Calculated properties

Ti3Sb (space group Pm-3n) by WC => electronic DOS in a window of about ±0.2 eV centered on the Fermi energy 1.695 states/eV per atom
N5 Ti4 (space group I4/m), under +3.6% shear between [110] and [001] by optB88-vdW => electronic DOS in a window of about ±0.2 eV centered on the Fermi energy 0.241 states/eV per atom